First-principles data

r2SCAN + spin-orbit coupling + Boltzmann transport with a constant mean free path gives Heusler ScPt₂In (r²SCAN geometry) (remark: the same calculation in r2SCAN missed its lab check; the lattice has imaginary phonons at 295 K in one or more functionals) an ordinary Hall coefficient R0 in the weak-field limit at 295 K (negative for electron-like carriers) of 0.214 ×10⁻¹⁰ m³/C.
r2SCAN+rVV10 gives the etch step (*O)3SiH + HCl(g) → (*O)3SiCl + H2(g) (HCl replacing H) on single-silanol-terminated (101) surface of α-cristobalite SiO₂ with a hydroxyl density of 4.9 nm⁻² (1.63 nm² slab model) a zero-point energy correction to the barrier relative to the adsorbed reactant of -0.03 eV, a zero-point vibrational energy (ZPVE) contribution to the transition state energy relative to isolated reactants of 0.03 eV, a zero-point energy correction to the adsorption energy prior to reaction of 0.05 eV and a zero-point energy correction to the reaction energy from separated reactants to separated products of -0.11 eV.
r2SCAN+rVV10 gives the reaction C4H10O3P* → C4H9* + HO3P* at a full inhibitor layer of butylphosphonic acid (bound by BuPO3H2 → PC4H10O3* + ½ H2; 5.4 per nm²) on bare Cu(111) (1.48 nm² cell) (remark: this method missed its lab check on layers' densities and losses; other bonds change too; the products may lie far above their lowest places) an energy change of reaction, with the products still adsorbed of 2.73 eV.
DD-r2SCAN gives nitrogen substituting for oxygen adjacent to an yttrium vacancy in C-type yttria (global-minimum configuration found for each charge state) (remark: the supercell may bias an open shell's anisotropy; not checked against measurements) a minimum dE_f/dε over defect orientations for biaxial tensile strain in the (001) plane, q = +1, EF at the VBM of -33 meV/%, a maximum dE_f/dε over defect orientations for biaxial tensile strain in the (001) plane, q = +1, EF at the VBM of 70 meV/%, a dE_f/dε for uniaxial stress ∥ [110] (ε > 0 in tension, q = +1, EF = E_VBM, min. over orientations) of -20 meV/% and a strain coefficient of the formation energy (tension positive) for uniaxial loading along [110] with free lateral relaxation, most positive over orientations, charge +1, Fermi level at EV of 77 meV/%.
harmonic transition-state theory on optB88-vdW//rev-vdW-DF2 gives CH₂CCH dissociation into CH₂ and CHC on the Si-terminated (011) surface of MnP-type RhSi (lattice axes b < a < c) (remark: the same calculation in rev-vdW-DF2 missed its lab check on barriers) a decadic logarithm of the forward rate coefficient in s⁻¹ at 200 °C of -2.0, a decadic logarithm of the forward rate coefficient in s⁻¹ at 300 °C of 0.7, a decadic logarithm of the forward rate coefficient in s⁻¹ at 400 °C of 2.6 and a 300 °C reverse rate constant per site at unit coverages, log10(k/s⁻¹) of 5.9.
HSE06 hybrid DFT gives interstitial C near the interface of SiO₂ on the polar faces of 4H-SiC (1.0 Å into the amorphous SiO2 from interface 1, the Si face, (0001), of 4H-SiC against SiO2, bonded to 1 H + 1 O + 1 Si at charge +2, bonded to 1 O + 3 Si at charge -2) (remark: one site in one model; the defect moves or rebonds away from this site) a total spin magnetic moment (q = +2) of 0.00 Bohr magnetons, a length of the shortest bond formed by the C atom, with H, charge state +2 of 1.098 Å and a net atomic charge on the C atom from IAO population analysis, charge state +2 of 0.02 e.
scalar-relativistic PBE0 gives an isolated neutral Ne–Sc atom pair (lowest electronic state found, relative to the separated-atom limit) (remark: not checked against measurements) an interatomic potential energy U(r) at r = 0.9 Å of 69.58 eV, an interatomic potential energy U(r) at r = 1 Å of 47.33 eV, an interatomic potential energy U(r) at r = 1.1 Å of 31.95 eV, an interatomic potential energy U(r) at r = 1.2 Å of 21.12 eV, an interatomic potential energy U(r) at r = 1.3 Å of 13.71 eV and an interatomic potential energy U(r) at r = 1.4 Å of 8.797 eV.
HSE06 hybrid DFT predicts that a phosphorus vacancy in 3C-gallium(III) phosphide (charge 0, spin 1/2, about Cs symmetry, nucleus: P with 4 Ga at 2.35 to 2.38 Å, 4.57 Å from the atom with the most spin, mean of 2 alike) (remark: this charge is never the stable one; the isotropic part lacks core polarization) has a ³¹P HFC Axx (principal value of smallest magnitude) of 82.5 MHz, a ³¹P principal hyperfine coupling constant (intermediate in magnitude) of 84.2 MHz and a strongest principal phosphorus-31 hyperfine coupling of 119 MHz.
HSE06 on r2SCAN geometries gives an O atom (bonded to 2 In and 2 Zn; 3.49 Å from the defect) at interstitial H (charge +1; as a hydroxyl; nearest metals Ga at 2.5 Å, In at 2.5 Å, In at 2.6 Å, Ga at 2.7 Å and In at 2.8 Å) in amorphous mixed oxide of indium, gallium and zinc in the atomic proportions 4:2:3 (remark: such values missed their lab check; a learned potential made the glass) an electric quadrupole coupling constant C_Q of the O-17 nucleus of 3.29 MHz.
ωB97X-D3(BJ) predicts that the gas-phase ligand exchange Ru(CH3)Cp(CO)2 + AlH3 → RuHCp(CO)2 + AlH2(CH3) has a length of the reacting Ru–C bond in the first reactant of 2.12 Å, a Ru–C Mayer bond order in the first reactant (reacting bond) of 0.94, a Hirshfeld atomic charge on ruthenium in reactant 1 of 0.33 e, a separation between the Al and H atoms of the second reactant's reacting bond of 1.59 Å, a Mayer bond index for the Al-H bond that reacts in the second reactant of 0.95 and a Hirshfeld charge on Al in the second reactant of 0.49 e.
r2SCAN+rVV10 predicts that Ta in place of Hf paired with N in place of O at the 180° domain wall on (010) in polar orthorhombic (Pca21) HfO2 (opposite sign of tetragonal distortion in the two domains, no polar-layer offset, local Pbca structure, defect of charge 0 at fractional coordinates (0, 0, 0) and (0.25, -0.25, -0.25) of the paraelectric parent, 3-coordinated oxygen site, wall area 53 Å² per defect) (remark: not checked against measurements) has a defect-to-DW binding energy (positive means attraction) of -0.004 eV and a defect energy offset between the two domains, magnitude of 0.426 eV.
transition-state theory on r2SCAN-D4//PBE0-D3(BJ) gives the gas-phase reaction GaH2(NHtBu) → GaH + tBuNH2 (remark: not checked against measurements) a log10 of the high-pressure-limit unimolecular rate constant k∞ in s⁻¹ at 200 °C of -11.7, a log10 of the high-pressure-limit unimolecular rate constant k∞ in s⁻¹ at 300 °C of -7.3 and a log10 of the high-pressure-limit unimolecular rate constant k∞ in s⁻¹ at 400 °C of -4.1.